Computed values

## clean (010) surface of orthorhombic NiSi (Pnma, b < a and b < c), reaction [C4H9S]* + Hf(NMe2)4 → NMe2* + [C4H9S]Hf(NMe2)3 (Hf(NMe2)4 = tetrakis(dimethylamido)hafnium) at a full inhibitor layer of butanethiol (bound by BuSH → C4H9S* + H*; 4.4 per nm²), less one molecule per cell,, at a gas pressure of 10 Pa, in a 1.13 nm² simulation cell
transition-state theory on rev-vdW-DF2//r2SCAN+rVV10 results
remark: not checked against measurements; crowded by its periodic images; from a constrained structure, not a true saddle; other bonds change too; the reference layer relaxed to a lower form; the slab has a lower form; with estimated vibrations
log10 of the net rate per site in s⁻¹, ignoring competing reactions (150 °C): -28.6
log10 of the net rate per site in s⁻¹, ignoring competing reactions (250 °C): -24.5
log10 of the net rate per site in s⁻¹, ignoring competing reactions (350 °C): -21.6